DFT (r2SCAN) gives CuZnO<sub>2</sub> [P3m1] (strained +3.38% in shear between [1-100] and [0001]) a density of electronic states g(E) within roughly 0.4 eV on either side of the Fermi level of 0.683 states/eV per atom, a total energy per atom referenced to zero strain of 0.945 meV/atom and a shearing stress of 0.775 GPa.

GFN1-xTB (tight binding) gives hexagonal Mo3ReS8 [P-6m2, No. 187] (P = 1.5 GPa) (remark: doubtful: it relaxed to a cell whose proportions differ from the given one's by over 8%) a density of electronic states g(E) within roughly 0.4 eV on either side of the Fermi level of 0.212 states/eV per atom.

PBE+D3(BJ) gives CuPb<sub>4</sub>Se<sub>4</sub>S<sub>4</sub> [R3m] a density of electronic states g(E) within roughly 0.4 eV on either side of the Fermi level of 0.519 states/eV per atom.

DFT (PBEsol) gives Hf3CN2 [P2/m] (+1% biaxial strain in the (100) plane) a density of electronic states g(E) within roughly 0.4 eV on either side of the Fermi level of 0.255 states/eV per atom, a total energy per atom referenced to zero strain of 4.098 meV/atom and a mean in-plane stress (negative in compression) of 5.673 GPa.

DFT (PBEsol) gives HfZr2WCl12 [R-3m] (remark: doubtful) a density of electronic states g(E) within roughly 0.4 eV on either side of the Fermi level of 0.435 states/eV per atom.

DFT (r2SCAN) gives Ta<sub>5</sub>NbV<sub>2</sub>C<sub>8</sub> [P2/m] (uniaxial strain ε = +1.5% along [100]) a density of electronic states g(E) within roughly 0.4 eV on either side of the Fermi level of 0.377 states/eV per atom, a total energy per atom referenced to zero strain of 3.926 meV/atom and a longitudinal stress in uniaxial tension (+) or compression (−) of 7.892 GPa.

DFT (PBE) gives Mn<sub>3</sub>SnN [R-3m] a density of electronic states g(E) within roughly 0.4 eV on either side of the Fermi level of 0.678 states/eV per atom and a largest atomic spin magnetic moment of 2.637 Bohr magnetons. In the lab, Mn3SnN (T1 tetragonal (c/a > 1)) shows an ordered moment of 3.5 μB (for Mn, Mn(III) site, approximate, preliminary data, neutron diffraction).

DFT (PBE) gives HfNb<sub>3</sub>S<sub>8</sub> [P4/mmm] (under 5 GPa) (remark: doubtful) a density of electronic states g(E) within roughly 0.4 eV on either side of the Fermi level of 0.961 states/eV per atom.